ordered RhAsSe0.25S0.75 in R3
functional: HSE06
E_form: -0.84 eV/atom

Lu2SSe2 in Immm
functional: PBEsol
remark: doubtful
direction-averaged optical dielectric constant: 7.891
n_avg (long-wavelength limit, mean over directions): 2.809

CdZn3Te3S in Amm2
functional: r2SCAN
conduction-band effective mass: 0.14 mₑ

CsRhS2 in R-3m
functional: r2SCAN
average volume per atom: 22.5 Å3/atom